Computed values

| crystal | symmetry | case | method | proportion of heat-carrying phonon scattering due to 4-phonon interactions at 300 K (Peierls-Boltzmann equation, machine-learning force field) [%] | κ-weighted median phonon MFP (MLIP, BTE, 300 K) [nm] | κph(300 K) along a from Boltzmann transport with a machine-learned force field [W/m·K] | κL along b at 300 K (BTE, MLIP) [W/m·K] | κL along c at 300 K (MLIP-BTE) [W/m·K] |
|---|---|---|---|---|---|---|---|---|
| Mg3CdSb8 | C222 | temperature: 300 | Boltzmann equation in PET-MAD, on a structure that the potential relaxed and DFT didn't | 12.1 | 68.0 | 1.98 | 1.84 | 2.32 |
| Cu2ZnSiSe4 (copper zinc silicon selenide) | I-42m, #121 | temperature: 300 | Boltzmann equation in PET-MAD, on a structure that the potential relaxed and DFT didn't | 17.9 | 133.8 | 4.78 | 4.78 | 4.52 |
| K3AgBa4Zr4Nb4O24 | P-43m | temperature: 300 | Boltzmann equation in PET-MAD, on a structure that the potential relaxed and DFT didn't | 13.0 | 3.1 | 3.65 | 3.65 | 3.65 |
| Li8ZrW6N12 | P-31m, #162 | temperature: 300 | Boltzmann equation in PET-MAD, on a structure that the potential relaxed and DFT didn't | 5.4 | 95.5 | 45.88 | 45.88 | 5.18 |
| Mg2SbN3 | C2/m, #12 | temperature: 300 | Boltzmann equation in PET-MAD, on a structure that the potential relaxed and DFT didn't | 3.5 | 66.2 | 14.70 | 13.64 | 12.90 |